Within GAM, ordered Sc₀.₅In₀.₅N in Pmc2₁ is found to have a bulk modulus of 120 GPa.

Within HSE06, ScAlTa₂O₈ in Cmmm is found to have a volume of 11.0 Å³ per atom.

A neutral sulfur monovacancy (V_S) (site 2 of 7) in a sheet of ordered HfS₁.₇₅Se₀.₂₅ (36-atom cell) was studied in HSE06, where its calculated widest gap near the Fermi level equals 1.768 eV and its calculated gap between filled and empty levels equals 0.000 eV.

NiAu₄ in I4/m was studied in MACE-MPA-0 (machine-learned potential), where its energy of formation equals 0.07 eV per atom.

A sheet of AlPSe₃ in R3 (2 layers) was studied in rVV10 (remark: doubtful: the gap is so narrow that the bands may be inverted), where its mean electron mass equals 0.21 electron masses.

Within r²SCAN+D4, a zinc-for-aluminum substitution (Zn_Al) in rhombohedral LaAlO₃ (1 in 14) is found to have a substitution energy of 6.74 eV.

The (010) surface of SrS3 in Aea2 (12.1 Å film) was studied in HISS, where its ionization potential equals 5.86 eV.

Within HSE06, a lead-for-tin substitution (Pb_Sn) in La₂YSn in P4/mmm (25% Pb) is found to have a density of states within about 0.4 eV of the Fermi level of 0.988 states/eV per atom.

Within HSE06, a neutral gallium antisite on the aluminum site (Ga_Al) in CoGa₄Al in I4/mcm (24-atom cell) is found to have a density of states within about 0.4 eV of the Fermi level of 0.294 states/eV per atom.

Within WC, NbAu₄ (100) in I4/m (9.6 Å film) (remark: doubtful: it includes the strain energy of another functional's geometry) is found to have a surface energy of 2.05 J/m².

Within HSE06, a phosphorus-for-boron substitution (P_B) in hexagonal NbB₂ (1 in 16) is found to have a density of states within about 0.4 eV of the Fermi level of 0.323 states/eV per atom.

A tin-for-indium substitution (Sn_In) (site 1 of 4) in In₄GaAl₂N₇ in Cm (1 in 8) was studied in MACE-MPA-0 (machine-learned potential), where its substitution energy equals 0.03 eV.

CsLaTe₂ (112̄0) in R3̄m (14.1 Å film) was studied in r²SCAN+D3(BJ)-ATM, where its surface energy equals 0.51 J/m².

A (100) film of ordered Cd₀.₆Zn₀.₄S (about 8 Å thick ({110} on the underlying cubic axes), with Se for the outermost S) was studied in PBEsol, where its electron affinity equals 4.02 eV.

SbAs₂Se₆ in C2/c was studied in PBEsol (remark: without LO-TO splitting), where its top optical phonon equals 233 cm⁻¹.

CsCa₂O₆I in R3 was studied in PBEsol, where its elastic constant C44 equals 24.75 GPa, its highest zone-centre vibration of the computed cell equals 681.2 cm⁻¹, its Poisson's ratio (Hill average) equals 0.324, its longitudinal speed of sound in a polycrystal equals 4.924 km/s, its transverse speed of sound in a polycrystal equals 2.512 km/s and its elastic Debye temperature equals 332.8 K.

An arsenic-for-gallium substitution (As_Ga) in BiGaO₃ in Pcca (25% As) was studied in HSE06, where its calculated widest gap near the Fermi level equals 3.771 eV and its calculated gap between filled and empty levels equals 3.771 eV.

The (100) surface of LaGa2Al4 in Cmmm (4.2 Å film) was studied in LDA (remark: doubtful), where its density of states within about 0.2 eV of the Fermi level equals 0.436 states/eV per atom.

A neutral Ru vacancy in Ru2GeSn in P4/mmm (32-atom cell, from the pure elements) was studied in r2SCAN, where its defect formation energy equals 0.80 eV.

The neutral gadolinium self-interstitial (Gdᵢ) in GdSiO in C2/m (24-atom cell, from the pure elements) was studied in SevenNet-0 (machine-learned potential), where its defect formation energy equals 1.22 eV.

Within HSE06, an indium-for-aluminum substitution (In_Al) (next to 2 P and 2 Sb) in ordered Ga₀.₇₅Al₀.₂₅P₀.₈₇₅Sb₀.₁₂₅ in P1 (1 in 4) is found to have a calculated widest gap near the Fermi level of 1.228 eV and a calculated gap between filled and empty levels of 1.228 eV.

Within HSE12s, Au₃Ag₄ (010) in Immm (4.1 Å film) is found to have a calculated band gap of 0.00 eV.

Within HSE06, a neutral tin monovacancy (V_Sn) (next to 1 Ni, 4 Pd and 4 Sn) in Pd₃NiSn₆ in P2₁/c (40-atom cell) is found to have a density of states within about 0.4 eV of the Fermi level of 0.352 states/eV per atom.

Within LDA, SrAu₂AgZn₂ (101̄0) in P3̄m1 (7.7 Å film) is found to have a work function of 4.61 eV.

A neutral P vacancy (next to 1 Al and 3 In) in InAl5N3P3 in P3m1 (48-atom cell) was studied in r²SCAN+D3(BJ)+SOC, where its density of states within about 0.4 eV of the Fermi level equals 0.084 states/eV per atom.

A sheet of PtPdTe₃Se in P3m1 (1 layer) was studied in HSE06+D3(BJ) (remark: doubtful), where its work function equals 5.21 eV.

Within HISS, L21 MnRh₂Al is found to have a net moment of 1.21 μB per atom.

Within OFR2, a neutral carbon monovacancy (V_C) (next to 3 Nb and 3 Ti) in NbTi₂C₃ in P3̄m1 (24-atom cell) is found to have a density of states within about 0.4 eV of the Fermi level of 0.283 states/eV per atom.

Within HSEsol, CN (010) in Pnnm (15.8 Å film) is found to have a calculated band gap of 0.00 eV.

ordered Ba₀.₅Sr₀.₅Te (112̄0) in R3m (7.0 Å film) was studied in PBEsol+D3(BJ) (remark: doubtful: it includes the strain energy of another functional's geometry), where its surface energy equals 0.80 J/m².

Al₂Ga₂NPAs₂ in C2 was studied in PBEsol, where its volume equals 18.5 Å³ per atom.

Pd2Si in P31m was studied in BLYP, where its density of states within about 0.4 eV of the Fermi level equals 0.229 states/eV per atom.